When CrB-type AlHf [Cmcm, #63] (geometry optimized at the r²SCAN level, axis convention a < c < b) is calculated with r2SCAN + Boltzmann transport with a constant relaxation time (remark: this method missed its lab check on Hall coefficients for a constant mean free path; so anisotropic that a polycrystal's value can lie far from the mean), the normal Hall coefficient at 295 K (low field along a, negative for n-type conduction) is 10.7 ×10⁻¹⁰ m³/C, the ordinary Hall coefficient for B ∥ b and ωcτ ≪ 1 at 295 K (RH < 0 for electrons) is 0.744 ×10⁻¹⁰ m³/C, the low-field ordinary RH (295 K, H ∥ c) is 0.999 ×10⁻¹⁰ m³/C and the ordinary Hall coefficient R0 in the weak-field limit at 295 K, averaged over directions (negative for electron-like carriers) is 4.16 ×10⁻¹⁰ m³/C.

When As2Cu2Sr [I4/mmm, #139] (at the r2SCAN equilibrium geometry) is calculated with r2SCAN + Boltzmann transport with a constant mean free path (remark: this method missed its lab check), the normal Hall coefficient at 295 K (low field along a, negative for n-type conduction) is 5.51 ×10⁻¹⁰ m³/C, the low-field ordinary RH (295 K, H ∥ c) is 0.309 ×10⁻¹⁰ m³/C and the ordinary Hall coefficient R0 in the weak-field limit at 295 K, averaged over directions (negative for electron-like carriers) is 3.78 ×10⁻¹⁰ m³/C.

We ran r2SCAN + Boltzmann transport with a constant mean free path on CaCu5-type Cu5Sr (at the r2SCAN equilibrium geometry) (remark: this method missed its lab check; a component's sign depends on the scattering that is assumed) and found that its normal Hall coefficient at 295 K (low field along a, negative for n-type conduction) is -0.449 ×10⁻¹⁰ m³/C, its low-field ordinary RH (295 K, H ∥ c) is -2.75 ×10⁻¹⁰ m³/C and its ordinary Hall coefficient R0 in the weak-field limit at 295 K, averaged over directions (negative for electron-like carriers) is -1.22 ×10⁻¹⁰ m³/C.

When SrCu [P63/mmc] (r2SCAN structure) is calculated with r2SCAN + Boltzmann transport with a constant relaxation time (remark: this method missed its lab check on Hall coefficients for a constant mean free path; without dispersion, so weakly bound layers or chains may lie too far apart), the normal Hall coefficient at 295 K (low field along a, negative for n-type conduction) is -3.52 ×10⁻¹⁰ m³/C, the low-field ordinary RH (295 K, H ∥ c) is 4.04 ×10⁻¹⁰ m³/C and the ordinary Hall coefficient R0 in the weak-field limit at 295 K, averaged over directions (negative for electron-like carriers) is -1.00 ×10⁻¹⁰ m³/C.

When GeIn4La3 [I4/mcm, #140] (at the r2SCAN equilibrium geometry) is calculated with LAK + Boltzmann transport with a constant relaxation time (remark: the same calculation in r2SCAN missed its lab check on Hall coefficients for a constant mean free path; the mean Hall coefficient's sign depends on the scattering that is assumed), the normal Hall coefficient at 295 K (low field along a, negative for n-type conduction) is -7.27 ×10⁻¹⁰ m³/C, the low-field ordinary RH (295 K, H ∥ c) is 10.6 ×10⁻¹⁰ m³/C and the ordinary Hall coefficient R0 in the weak-field limit at 295 K, averaged over directions (negative for electron-like carriers) is -1.30 ×10⁻¹⁰ m³/C.

We ran PBEsol + Boltzmann transport with a constant mean free path on Ni2CuSb [Fm-3m] (r2SCAN structure) (remark: the same calculation in r2SCAN missed its lab check; the lattice has imaginary phonons at 295 K in one or more functionals) and found that its ordinary Hall coefficient R0 in the weak-field limit at 295 K (negative for electron-like carriers) is 0.548 ×10⁻¹⁰ m³/C.

When CrB-type ZrAl [Cmcm] (r2SCAN structure, axes a < c < b) is calculated with LAK + Boltzmann transport with a constant relaxation time (remark: the same calculation in r2SCAN missed its lab check on Hall coefficients for a constant mean free path; so anisotropic that a polycrystal's value can lie far from the mean), the normal Hall coefficient at 295 K (low field along a, negative for n-type conduction) is 11.5 ×10⁻¹⁰ m³/C, the ordinary Hall coefficient for B ∥ b and ωcτ ≪ 1 at 295 K (RH < 0 for electrons) is 0.519 ×10⁻¹⁰ m³/C, the low-field ordinary RH (295 K, H ∥ c) is 0.674 ×10⁻¹⁰ m³/C and the ordinary Hall coefficient R0 in the weak-field limit at 295 K, averaged over directions (negative for electron-like carriers) is 4.23 ×10⁻¹⁰ m³/C.

We ran PBEsol + Boltzmann transport with electron-phonon scattering on CrB-type HfNi (a < c < b) (remark: the same calculation in r2SCAN missed its lab check on Hall coefficients for a constant mean free path; the phonons aren't converged) and found that its normal Hall coefficient at 295 K (low field along a, negative for n-type conduction) is -4.53 ×10⁻¹⁰ m³/C, its ordinary Hall coefficient for B ∥ b and ωcτ ≪ 1 at 295 K (RH < 0 for electrons) is -2.47 ×10⁻¹⁰ m³/C, its low-field ordinary RH (295 K, H ∥ c) is -2.42 ×10⁻¹⁰ m³/C, its ordinary Hall coefficient R0 in the weak-field limit at 295 K, averaged over directions (negative for electron-like carriers) is -3.14 ×10⁻¹⁰ m³/C and its μ_Hall (295 K, e-ph scattering only, from direction-averaged quantities) is 12 cm²/Vs.

We ran LAK + Boltzmann transport with a constant mean free path on BaP2Pd2 [P4/mmm, #123] (at the r2SCAN equilibrium geometry) (remark: the same calculation in r2SCAN missed its lab check; so anisotropic that a polycrystal's value can lie far from the mean) and found that its normal Hall coefficient at 295 K (low field along a, negative for n-type conduction) is 3.45 ×10⁻¹⁰ m³/C, its low-field ordinary RH (295 K, H ∥ c) is -0.684 ×10⁻¹⁰ m³/C and its ordinary Hall coefficient R0 in the weak-field limit at 295 K, averaged over directions (negative for electron-like carriers) is 2.07 ×10⁻¹⁰ m³/C.

When TaZn2 [P63/mmc] (r2SCAN structure) is calculated with PBEsol + Boltzmann transport with a constant mean free path (remark: the same calculation in r2SCAN missed its lab check; the mean Hall coefficient's sign depends on the scattering that is assumed), the normal Hall coefficient at 295 K (low field along a, negative for n-type conduction) is 8.64 ×10⁻¹⁰ m³/C, the low-field ordinary RH (295 K, H ∥ c) is -2.96 ×10⁻¹⁰ m³/C and the ordinary Hall coefficient R0 in the weak-field limit at 295 K, averaged over directions (negative for electron-like carriers) is 4.77 ×10⁻¹⁰ m³/C.

We ran r2SCAN + SOC + Boltzmann transport with a constant relaxation time on Li2AgGe [R-3m] (r2SCAN structure) (remark: the same calculation in r2SCAN missed its lab check on Hall coefficients for a constant mean free path; so anisotropic that a polycrystal's value can lie far from the mean) and found that its normal Hall coefficient at 295 K (low field along a, negative for n-type conduction) is 0.533 ×10⁻¹⁰ m³/C, its low-field ordinary RH (295 K, H ∥ c) is 4.33 ×10⁻¹⁰ m³/C and its ordinary Hall coefficient R0 in the weak-field limit at 295 K, averaged over directions (negative for electron-like carriers) is 1.80 ×10⁻¹⁰ m³/C.

We ran HSE06 + Boltzmann transport with a constant relaxation time on PPt5Tl [P4/mmm, #123] (at the r2SCAN equilibrium geometry) (remark: the same calculation in r2SCAN missed its lab check on Hall coefficients for a constant mean free path; a component's sign depends on the scattering that is assumed) and found that its normal Hall coefficient at 295 K (low field along a, negative for n-type conduction) is 5.66 ×10⁻¹⁰ m³/C, its low-field ordinary RH (295 K, H ∥ c) is 10.3 ×10⁻¹⁰ m³/C and its ordinary Hall coefficient R0 in the weak-field limit at 295 K, averaged over directions (negative for electron-like carriers) is 7.19 ×10⁻¹⁰ m³/C.